Calculated properties

Compound & System & Theory & Remark & ΔE(S→T) [eV] \\
\hline
a free-standing (0001) film of 10 cation layers cut from wurtzite (P63mc) AlN & bare & r2SCAN+rVV10 & not checked against measurements; unsure, as the film's gap is nearly or fully closed in r2SCAN+rVV10; rough & 1.5 \\